Simulation summary

compound, symmetry, case, theory, remark, result
HfZrO4, Pc, "Ti_Hf-Al_Hf associate, polar orthorhombic phase, Hf and Zr in alternate (001) planes, charge 0, spin 1/2, about C1 symmetry, nucleus: Al with 6 O at 1.87 to 2.02 Å, part of the defect, 1.87 Å from the atom with the most spin", hybrid DFT (HSE06), "a lower, rearranged state exists; the isotropic part lacks core polarization", principal ²⁷Al hyperfine value (smallest in size) -28.6 MHz; principal ²⁷Al hyperfine value (middle in size) -32.1 MHz; principal ²⁷Al hyperfine value (largest in size) -32.4 MHz
cubic RuAl, Pm-3m, "atomic Cl adsorbate on the (110)-oriented surface, bulk-terminated stepped (5 4 -1) surface with steps along [1-11] and 10.9 Å wide terraces, Cl adsorbed at the terrace centre at one atom per 10.3 Å of step, bonded to 2 Ru and 1 Al of the terrace", DFT-PBEsol, -, height above the unrelaxed terrace (the lower of its 2 distinct values) 1.85 Å; height above the unrelaxed terrace (the higher of its 2 distinct values) 1.88 Å; shortest Cl-Ru distance (the lower of its 2 distinct values) 2.41 Å; shortest Cl-Ru distance (the higher of its 2 distinct values) 2.42 Å
dissociation of adsorbed CH3C(CH3)NH into CH3C(CH3)N* and H* on Al-terminated Ni2Al3(10-11), -, -, harmonic transition-state theory on rev-vdW-DF2, this method missed its lab check on barriers; the surface itself rearranges, "log10 of the forward rate constant in s⁻¹ (200 °C) -1.1; log10 of the forward rate constant in s⁻¹ (300 °C) 1.5; log10 of the forward rate constant in s⁻¹ (400 °C) 3.3; log10 of the backward rate constant in s⁻¹ (300 °C, per site at unit coverages) -1.1; log10 of the reaction probability per collision from the gas (300 °C) 0.0"
reaction chd* → cyclo[CH2CHCHCHCHCH]* + H* on Ru(0001) precovered with 1.3 dmbd per nm², -, "1.59 nm² cell, chd: 1,3-cyclohexadiene, dmbd: 2,3-dimethylbutadiene", optB88-vdW//rev-vdW-DF2, the same calculation in rev-vdW-DF2 missed its lab check on clean surfaces' barriers; the clean surface's cell may differ in width, "energy of the transition state less that on the clean surface, both relative to the gas 0.28 eV"
clean Ge(001)-(2×1) apart from the reaction site, -, "reaction SiH2CH3* → SiH(CH3)* + H* (decomposition of an adsorbed fragment; the group's H moves to a surface Ge atom that is bonded to its site, and its Si atom bonds to a surface Ge atom that is bonded to its site) at neighbouring atoms of two dimers in one row (Ge-SiH2CH3 and Ge-H), periodic surface cell, 2.56 nm²", HSE06-D3(BJ)//r2SCAN+rVV10, "r2SCAN+rVV10 missed its lab check on barriers; a state with two lone dangling bonds may have a lower, spin-polarized form; the reference surface relaxed to a lower form", activation barrier 0.61 eV; reverse barrier 0.42 eV
interstitial oxygen impurity just beneath the (111) face of iridium, -, "oxygen overlayer of 15.5 atoms/nm² (9 per cell), most loosely bound atom at its most stable interstitial site 2.15–4.3 Å deep, others left adsorbed", r2SCAN+rVV10 on rescaled rev-vdW-DF2 geometries, "the same calculation in rev-vdW-DF2 missed its lab check on pure metals; reference state: metastable, as a structure with a displaced host atom lies lower", energy relative to O on the surface 1.99 eV
isolated Ag adatom on H-terminated 4H-SiC(0001) (one H per topmost Si), -, -, DFT-PBEsol, the same calculation in r2SCAN+rVV10 missed its lab check on metal adatoms, adsorption energy from the free atom (negative if bound) -0.406 eV
alpha-GaN, -, "Ga_i-As_N associate, lowest formation energy configuration for each q", hybrid DFT (HSE06), not checked against measurements, "relaxation volume (charge +3, Fermi level at the valence band top) 31.7 Å³; relaxation volume (charge +3, Fermi level at the conduction band bottom) 50.0 Å³; slope of the formation energy with tensile biaxial strain in the (001) plane (charge +3, Fermi level at the valence band top) -655 meV/%; slope of the formation energy with tensile strain under uniaxial stress along [100] (charge +3, Fermi level at the valence band top, minimum over orientations) -235 meV/%; slope of the formation energy with tensile strain under uniaxial stress along [100] (charge +3, Fermi level at the valence band top, maximum over orientations) -216 meV/%"
"TiO2 (anatase, 16 f.u.) with Ti partially replaced by 2 In and 1 Mo", -, "lowest in energy of the arrangements tried, cell shape and volume relaxed, space group C2, parent anatase cell axes with a ≤ b", r2SCAN+rVV10, "this method missed its lab check; functionals disagree on whether it's polar; the cell is polar, so this may be a frozen ferroelectric's response", soft-mode frequency along a 108 cm-1; soft-mode frequency along b 108 cm-1; soft-mode frequency along c 311 cm-1; soft-mode share of the ionic permittivity along a 0.11; soft-mode share of the ionic permittivity along b 0.11; soft-mode share of the ionic permittivity along c 0.31
cubic WN, Pm-3m, Y_i, PBEsol on r2SCAN geometries, not checked against measurements, solution energy (against bulk Y) 0.04 eV
amorphous indium gallium zinc oxide with an atomic ratio of In:Ga:Zn = 1:3:2, -, "O atom (bonded to 2 Ga and 2 Zn; to 1 In, 2 Ga and 1 Zn without the defect; 3.08 Å from the defect) at interstitial H (charge -1; as H on metal; nearest metals In at 1.8 Å, In at 2.3 Å, Ga at 2.4 Å, Ga at 2.7 Å and Ga at 3.1 Å)", DFT (r2SCAN), such values missed their lab check; a learned potential made the glass; usually not the lowest form at this charge; includes a lasting rearrangement of the glass, quadrupole coupling C_Q of ¹⁷O -3.44 MHz; field-gradient asymmetry η 0.57
alpha-Al2O3, -, "V_O-C_Al associate, total spin moment of 0 μB in the +1 charge state and 1 μB in the 0 charge state, with a metastable structure in the 0 charge state", hybrid DFT (HSE06), "one charge is never the lowest (negative U); from an extrapolated curve; such barriers missed their lab check, and real ones can be far lower", classical capture barrier from the configuration-coordinate curves (electron capture at charge +1) 0.60 eV
c-Si, -, "Cr_i-In_Si associate, charge 0, spin 5/2, about C3v symmetry, nucleus: In with 4 Si at 2.45 to 2.60 Å and 1 Cr at 2.64 Å, part of the defect, 2.64 Å from the atom with the most spin", hybrid DFT (HSE06), "rough, as it's sensitive to the k-mesh; the isotropic part lacks core polarization", principal ¹¹⁵In hyperfine value (smallest in size) -19.0 MHz; principal ¹¹⁵In hyperfine value (middle in size) -19.0 MHz; principal ¹¹⁵In hyperfine value (largest in size) -26.3 MHz
monoclinic HfO2, -, "Ta_Hf-Sn_Hf associate, total spin moment of 0 μB in the +1 charge state and 1 μB in the 0 charge state, with a metastable structure in the 0 charge state", HISS, "one charge is never the lowest (negative U); such barriers missed their lab check, and real ones can be far lower", Marcus capture barrier (electron capture at charge +1) 0.05 eV
zircon (ZrSiO4), -, "V_Si, total spin moment of 1 μB in the -1 charge state and 0 μB in the -2 charge state, with a metastable structure in the -1 charge state", DFT (r2SCAN), one charge is never the lowest (negative U), mass-weighted displacement ΔQ between the charge states (-1/-2) 3.92 amu^½ Å; largest displacement of an atom between the charge states (-1/-2) 0.32 Å
monoclinic Ga2O3, -, "W_Ga, charge 0, spin 3/2, on the Ga site with 6 O at a mean 2.00 Å, about Cs symmetry, nucleus: Ga with 4 O at 1.82 to 1.86 Å, 3.4 Å from the atom with the most spin, mean of 2 alike", DD-PBE0 on HSE06 geometries, the isotropic part lacks core polarization, isotropic ⁶⁹Ga hyperfine coupling a 25.1 MHz; axial ⁶⁹Ga hyperfine coupling b (A∥ = a + 2b) 0.96 MHz
amorphous In-Zn-O with In:Zn = 1:3, -, "Zn atom (bonded to 3 O; to 4 O without the defect; 3.00 Å from the defect) at an O vacancy holding two H (charge +2; as one H on metal and a hydroxyl; the missing O was bonded to 1 In and 3 Zn; nearest metals In at 1.9 Å, Zn at 2.2 Å, Zn at 2.2 Å, Zn at 2.3 Å and In at 3.3 Å)", DFT (r2SCAN), such values missed their lab check; a learned potential made the glass, quadrupole coupling C_Q of ⁶⁷Zn 42.2 MHz; field-gradient asymmetry η 0.64
zinc-blende CdTe, F-43m, "Na on Cd's site next to a vacancy of Te, charge +1, atom: Na with 3 Te at 2.95 Å, part of the defect", HSE06 ΔSCF on r2SCAN geometries, "such values missed their lab check, which had only other elements", core-level Na 1s binding-energy shift (relative to Na on Cd's site at charge -1) 1.54 eV
amorphous In-Ga-O with In:Ga = 1:1, -, "In atom (bonded to 5 O and 1 H; to 6 O without the defect; 2.22 Å from the defect) at an O vacancy holding two H (charge +2; as one H on metal and a hydroxyl; the missing O was bonded to 2 In and 1 Ga; nearest metals Ga at 1.8 Å, In at 2.3 Å, In at 2.9 Å, In at 3.7 Å and Ga at 3.7 Å)", LAK on r2SCAN geometries, "such values missed their lab check, which had only other elements; a learned potential made the glass", quadrupole coupling C_Q of ¹¹⁵In -295 MHz
tetragonal SrTiO3, I4/mcm, "Hg on Ti's site, charge -2, atom: Sr with 12 O at 2.59 to 3.02 Å, 3.3 Å from the defect", r2SCAN ΔSCF, "such values missed their lab check, which had only other elements", core-level Sr 3d binding-energy shift (relative to the perfect crystal) 0.26 eV; initial-state part of the Sr 3d shift (relative to the perfect crystal) 0.28 eV; final-state (screening) part of the Sr 3d shift (relative to the perfect crystal) -0.02 eV
"GeH4/chlorinated rutile-TiO2(110) (Cl_t 2.6 nm⁻², Cl_br 2.6 nm⁻²)", -, "not dissociated, surface concentration 0.87E14 cm-2", r2SCAN+rVV10, "at best metastable, as a reacted form is lower in r2SCAN+rVV10", net Bader charge on the adsorbate 0.07 e; vacuum level shift on adsorption -0.34 eV
gaseous GeH(NH2)2, -, name: diamidohydridogermanium, binary-encounter-Bethe (BEB) theory on Hartree-Fock orbitals with an ωB97M-V threshold, this method missed its lab check, peak total electron-impact ionization cross section 8.98 Å²
gas-phase reaction Mo(MeCp)(CO)(NO) + SiH3NHSiH3 → MoH(N(SiH3)2)(MeCp)(CO)(NO), -, second reactant: a molecular model of an imide bridge; surface modeled: silicon nitride, PW6B95-D3(BJ)//ωB97X-D3(BJ), not checked against measurements, "activation enthalpy at 298 K (from separated reactants, singlet path) -25.1 kJ/mol"
SiCl3F* dissociation to SiCl3* + F* on the Ti5Si3(0001) surface exposing both Si and Ti, -, -, rev-vdW-DF2, "the program warned about an electronic state; the barrier may be too low, as DFT didn't follow the whole path", F-Si distance in the transition state (breaking bond) 2.31 Å; magnitude of the transition state's imaginary frequency (rigid slab) 85 cm-1; net Bader charge on the adsorbate in the transition state -1.32 e; zero-point correction to the forward barrier -0.02 eV